transition-state theory on optB88-vdW//r2SCAN+rVV10 run on clean Cu(111), reaction [C3H2N2]H* + HfCl4 → [C3H2N2]HfCl3* + HCl at a full inhibitor layer of imidazole (bound by imidazole → C3H3N2* + ½ H2; 6.1 per nm²), less one molecule per cell,, A = 1.48 nm², P = 10 Pa (remark: not checked against measurements; with estimated vibrations) finished: Arrhenius activation energy of the surface reaction starting from the adsorbed state at 250 °C = 1.80 eV, log10 of the first-order rate constant for reaction of the adsorbed species, in s⁻¹, at 250 °C = -4.2, lg of the reactive collision probability at the surface at 250 °C = -12.7
transition-state theory on r2SCAN+rVV10 run on non-crystalline SiO2 with 4.1 surface OH groups per square nanometer, reaction O-H* + Ru(acac)2(CO)2 → O-Ru(acac)(CO)2* + Hacac (Ru(acac)2(CO)2 = bis(acetylacetonato)dicarbonylruthenium) at a full inhibitor layer of (dimethylamino)trimethylsilane (bound by SiMe3(NMe2) + H* → SiC3H9* + C2H7N; 2.8 per nm²), less one molecule per cell,, A = 1.45 nm², P = 10 Pa (remark: not checked against measurements; crowded by its periodic images; from a constrained structure, not a true saddle; one patch of a glass that a learned potential made; the slab has a lower form; the top may be a constrained point on the way into the layer; with estimated vibrations) finished: Arrhenius activation energy of the surface reaction starting from the adsorbed state at 250 °C = 0.93 eV, log₁₀ of the Arrhenius prefactor for the surface reaction starting from the adsorbed state, in s⁻¹, at 250 °C = 11.1, log10 of the first-order rate constant for reaction of the adsorbed species, in s⁻¹, at 250 °C = 2.1
transition-state theory on HSE06-D3(BJ)//r2SCAN+rVV10 run on adsorbate-free amorphous HfO2, reaction Ru(tmm)(CO)3 → Ru(tmm)(CO)2* + CO (Ru(tmm)(CO)3 = tricarbonyl(trimethylenemethane)ruthenium), A = 1.19 nm², P = 10 Pa (remark: r2SCAN+rVV10 missed its lab check on sticking probabilities; one patch of a glass that a learned potential made; the adsorbed molecule has a nearly broken bond) finished: Arrhenius activation energy of the surface reaction starting from the adsorbed state at 250 °C = 1.47 eV, log10 of the first-order rate constant for reaction of the adsorbed species, in s⁻¹, at 250 °C = -0.4
transition-state theory on optB88-vdW//r2SCAN+rVV10 run on clean TiN (100) facet, reaction [CH3O3S]* + Mo(CO)6 → [CH3O3S]Mo(CO)5* + CO at a full inhibitor layer of methanesulfonic acid (bound by MeSO3H → CH3SO3* + ½ H2; 5.6 per nm²), less one molecule per cell,, A = 1.78 nm², P = 10 Pa (remark: not checked against measurements; with estimated vibrations) finished: Arrhenius activation energy of the surface reaction starting from the adsorbed state at 250 °C = 1.35 eV, log10 of the first-order rate constant for reaction of the adsorbed species, in s⁻¹, at 250 °C = -2.3, log10 of the reverse rate constant in s⁻¹ at 250 °C = 4.7, Arrhenius activation energy for desorption of the gaseous product at 250 °C = 0.93 eV, base-10 logarithm of the product desorption rate constant in s⁻¹ at 250 °C = 8.4, lg of the reactive collision probability at the surface at 250 °C = -10.3
transition-state theory on optB88-vdW//r2SCAN+rVV10 run on bare W(110), reaction MoO2(acac)2 → MoO(acac)2* + O* (MoO2(acac)2 = bis(acetylacetonato)dioxomolybdenum) at a full inhibitor layer of acetic acid (bound by AcOH → C2H3O2* + ½ H2; 7.4 per nm²), less one molecule per cell,, 1.48 nm² cell, gas at 10 Pa (remark: not checked against measurements; from a constrained structure, not a true saddle; its electronic state is in doubt; the inhibitors move aside, over an unknown barrier; with estimated vibrations) finished: Arrhenius activation energy of the surface reaction starting from the adsorbed state at 250 °C = 1.52 eV, log10 of the first-order rate constant for reaction of the adsorbed species, in s⁻¹, at 250 °C = -5.5, log10 of the reverse rate constant in s⁻¹ at 250 °C = -4.4, log10 of the gross forward rate per site in s⁻¹ at 250 °C, not corrected for the reverse reaction = -12.0
transition-state theory on r2SCAN+rVV10 run on clean Ru(0001), reaction [C4H10O3Si]H* + HfCp(NMe2)3 → [C4H10O3Si]Hf(C5H5)(NMe2)2* + HNMe2 (HfCp(NMe2)3 = (cyclopentadienyl)tris(dimethylamido)hafnium) at a full inhibitor layer of butyltrihydroxysilane (bound by Si(nBu)(OH)3 → SiC4H11O3* + ½ H2; 5.1 per nm²), less one molecule per cell,, A = 1.57 nm², P = 10 Pa (remark: not checked against measurements; an unconfirmed saddle; the reference layer relaxed to a lower form; with estimated vibrations) finished: Arrhenius activation energy of the surface reaction starting from the adsorbed state at 250 °C = 1.35 eV, log₁₀ of the Arrhenius prefactor for the surface reaction starting from the adsorbed state, in s⁻¹, at 250 °C = 8.4, log10 of the first-order rate constant for reaction of the adsorbed species, in s⁻¹, at 250 °C = -4.7, lg of the reactive collision probability at the surface at 250 °C = -17.8
transition-state theory on r2SCAN+rVV10 run on Si(110), with one H on each top Si atom, reaction Si-H* + Si3H8 → Si-SiH3* + SiH3(SiH3), 1.25 nm² cell, gas at 10 Pa (remark: this method missed its lab check on sticking probabilities) finished: Arrhenius activation energy of the surface reaction starting from the adsorbed state at 250 °C = 2.29 eV, log₁₀ of the Arrhenius prefactor for the surface reaction starting from the adsorbed state, in s⁻¹, at 250 °C = 11.7, log10 of the first-order rate constant for reaction of the adsorbed species, in s⁻¹, at 250 °C = -10.4, log10 of the reverse rate constant in s⁻¹ at 250 °C = -10.9, lg of the reactive collision probability at the surface at 250 °C = -24.6